Simulation summary

DFT-PBEsol run on Ag3CY (Pm-3m), on the lattice of ScAg3C finished: electronic density of states near the Fermi level (within about 0.2 eV) = 0.698 states/eV per atom
DFT-PBE run on manganese aluminum (Pm-3m) finished: electronic density of states near the Fermi level (within about 0.2 eV) = 1.000 states/eV per atom, mean carrier speed at the Fermi energy = 2.692 10⁵ m/s, spin polarization around the Fermi energy = -83.24 %, largest single-site spin moment (m_max) = 1.844 Bohr magnetons [observed: MnAl (τ, P4/mmm): ordered moment = 1.94 μB (for Mn)]
DFT-r2SCAN run on Ru5Pt3 (P-6m2), -2% biaxial strain in the (0001) plane finished: electronic density of states near the Fermi level (within about 0.2 eV) = 1.006 states/eV per atom, elastic strain energy = 22.28 meV/atom, ⟨σ∥⟩ (tension positive) = -13.35 GPa
DFT (LDA) run on HfTiSi2 (P21/m), -1.6% biaxial strain in the (001) plane finished: electronic density of states near the Fermi level (within about 0.2 eV) = 0.279 states/eV per atom
r2SCAN+rVV10 run on CS2Ti2 (I4/mmm), +1% biaxial strain in the (001) plane (remark: doubtful) finished: electronic density of states near the Fermi level (within about 0.2 eV) = 0.218 states/eV per atom
DFT-PBE run on InPd2Sb (Pmma), +2% biaxial strain in the (010) plane, other dimensions held finished: electronic density of states near the Fermi level (within about 0.2 eV) = 0.495 states/eV per atom, elastic strain energy = 10.75 meV/atom, ⟨σ∥⟩ (tension positive) = 3.870 GPa
DFT-PBE run on As4Mo4PW (Cm) finished: electronic density of states near the Fermi level (within about 0.2 eV) = 0.446 states/eV per atom
DFT-PBEsol run on Ni3PtSi4 (Pm), +0.5% biaxial strain in the (001) plane finished: electronic density of states near the Fermi level (within about 0.2 eV) = 0.263 states/eV per atom, elastic strain energy = 0.549 meV/atom, ⟨σ∥⟩ (tension positive) = 1.502 GPa
DFT-r2SCAN run on MoN3W2 (Amm2), +1% biaxial strain in the (001) plane finished: electronic density of states near the Fermi level (within about 0.2 eV) = 0.520 states/eV per atom, ⟨σ∥⟩ (tension positive) = 7.785 GPa
DFT-PBEsol run on HfTa2NbN4 (Cmmm) finished: electronic density of states near the Fermi level (within about 0.2 eV) = 0.383 states/eV per atom
rSCAN run on C2TaV (P-6m2) finished: electronic density of states near the Fermi level (within about 0.2 eV) = 0.548 states/eV per atom, mean carrier speed at the Fermi energy = 4.623 10⁵ m/s
PW91 run on AlCNbTi (P-6m2), +1% biaxial strain in the (0001) plane finished: electronic density of states near the Fermi level (within about 0.2 eV) = 0.363 states/eV per atom